We ran r2SCAN on Ta2V2N3 [Fmmm] and found that its average nearest-neighbor distance around Ta (CN = 4) is 2.111 Å.